formula, space group, system, theory, remark, result
orthorhombic silicon disulfide, -, -4.5% equibiaxial strain in (010), SevenNet-0+D3(BJ) (machine-learned potential), -, total energy per atom referenced to zero strain 15.09 meV per atom; mean biaxial stress (tension positive) -2.366 GPa
YLuSi₂, "Amm2, #38", -, HSEsol, "doubtful: differences from other cells or methods may come from unequal k-meshes, smearings or other settings", electronic density of states near the Fermi level (within about 0.2 eV) 0.397 states/eV per atom
Ti₃GaC, "Pm3̄m, #221", -3% equibiaxial strain in (001), r2SCAN+SOC, -, average volume per atom 13.6 Å³/atom
ordered In₀.₄Ga₀.₆P, "Imm2, #44", -1.6% equibiaxial strain in (100), r2SCAN+D4, -, effective mass of electrons 0.38 mₑ
NbPt, "Pm3̄m, #221", -, r2SCAN+rVV10, -, average volume per atom 16.8 Å³/atom
Er₃GaO, "Pm3̄m, #221", -, PBEsol, -, calculated energy band gap 0.00 eV
Ga₂SSe₂, "Cc, #9", -, HSE06, -, calculated smallest valence-to-conduction band gap at the same k-point 2.639 eV; reciprocal of the direction-averaged inverse hole effective mass 0.541 mₑ
La₂CoPt₃Ge₄, "P4̄m2, #115", "AFM, alternating (100) planes", PBEsol, -, average volume per atom 18.6 Å³/atom
Fe₅Al₆, "Immm, #71", -0.5% equibiaxial strain in (010), PET-OMat-S (machine-learned potential), -, total energy per atom referenced to zero strain 0.433 meV per atom; mean biaxial stress (tension positive) -1.072 GPa
Nb₇Ge, "I4/mmm, #139", -, PBEsol, -, density ρ 8.741 g/cm³; mean NN distance 2.809 angstrom; unit-cell edge length a 4.611 angstrom; lattice parameter c 12.92 angstrom; avg. 1NN shell distance (Nb site) 2.944 angstrom
PbCdSe₂, "P6₃mc, #186", -1.5% strain applied along the [112̄0] axis, r²SCAN, doubtful, effective mass of electrons 0.29 mₑ
Sr₂FeTaO₆, "P4/mmm, #123", +2% equibiaxial strain in (001), rev-vdW-DF2+U, -, largest local spin magnetic moment μ_spin 4.294 μ_B